According to HSE06-D3(BJ)//r²SCAN+rVV10, the etch step (*O)2SiF2 + HF(g) + NH3(g) → (*O)SiF3 + *OH + NH3(g) (HF breaking the Si-O back bond, with NH3 as the proton's relay; once the site has reacted with 1 HF) on amorphous SiO2 with 4.1 OH per nm² (at a site where one Si atom starts bonded to F at 1.57, F at 1.58, O at 1.59, O at 1.61 Å, 1.45 nm² cell) (remark: not checked against measurements; a proton is already shared or passed in the adsorbed state; one patch of a glass that a learned potential made; one site of one small amorphous model; the surface is metastable, as it has a lower form) has a co-adsorption energy of both molecules before reaction (negative if bound) of -1.74 eV.
At the HSE06-D3(BJ)//r²SCAN+rVV10 with a CCSD(T) cluster correction level, the etch step (*N)2(*NH)SiH + HF(g) + H2O(g) → (*N)2SiHF···*NH2 + H2O(g) (HF adding across the Si-N back bond (to *NH), with H2O as the proton's relay) on β-Si3N4(0001) with 6.0 Si-H and 6.0 NH per nm² (1.50 nm² cell) (remark: not checked against measurements) shows a co-adsorption energy of both molecules before reaction (negative if bound) of -0.86 eV, a reaction energy (from the separated reactants to the separated products) of 0.11 eV, a reaction energy (from the separated reactants to the adsorbed products, before desorption) of -0.18 eV and a desorption energy of the gaseous product of 0.30 eV.